Calculated properties

HSE06 on r2SCAN+rVV10 geometries gives the 180° domain wall on (100) in tetragonal PbTiO3 (held at its room-temperature lattice) (remark: not checked against measurements; may not be converged with the cell's length) a barrier for the whole wall to move one step of 117.4 mJ/m². DFT-LDA predicts that rock salt Al0.75Sc0.25N with In on 16.7% of the cation sites (stress-free, one quasi-random Al28Sc12In8N48 cell) (remark: the same calculation in r2SCAN+rVV10 missed its lab check) has an energy relative to the wurtzite phase of 159.9 meV per formula unit.